First-principles data

4H-SiC, Re dopant on a Si site, 4H polytype, charge +2, spin 1/2, on the quasi-cubic site of Si, about C1 symmetry, nucleus: Si with 4 C at 1.86 to 1.92 Å, 3.11 Å from the atom with the most spin, mean of 3 alike / HSE (remark: the isotropic part lacks core polarization) / principal ²⁹Si hyperfine value (smallest in size) -43.6 MHz / principal ²⁹Si hyperfine value (middle in size) -44.0 MHz / principal ²⁹Si hyperfine value (largest in size) -56.8 MHz
diamond cubic Si, Mg in an interstitial position, charge +1, spin 1/2, about Td symmetry, nucleus: Si with 4 Si at 2.35 to 2.36 Å, 9.74 Å from the atom with the most spin, mean of 12 alike / HSE (remark: probably depends on the cell's size; sensitive to the k-mesh; the isotropic part lacks core polarization) / principal ²⁹Si hyperfine value (smallest in size) -3.57 MHz / principal ²⁹Si hyperfine value (middle in size) -3.78 MHz / principal ²⁹Si hyperfine value (largest in size) -4.44 MHz
zinc-blende SiGe [F-43m], Re on Si's site, an ordered alloy, charge 0, spin 1/2, about D2d symmetry, nucleus: Si with 4 Ge at 2.40 to 2.41 Å, 3.93 Å from the atom with the most spin, mean of 8 alike / HSE (remark: the isotropic part lacks core polarization) / principal ²⁹Si hyperfine value (smallest in size) -20.8 MHz / principal ²⁹Si hyperfine value (middle in size) -20.8 MHz / principal ²⁹Si hyperfine value (largest in size) -27.3 MHz
α-quartz SiO2 [P3221], Al on Si's site next to Zr on Si's site, charge 0, spin 1/2, about C1 symmetry, nucleus: Si with 4 O at 1.60 to 1.62 Å, 5.45 Å from the atom with the most spin / HSE (remark: HSE06, which gave the structure, may spread the hole too far; the isotropic part lacks core polarization) / principal ²⁹Si hyperfine value (smallest in size) 0.19 MHz / principal ²⁹Si hyperfine value (middle in size) 0.80 MHz / principal ²⁹Si hyperfine value (largest in size) 0.84 MHz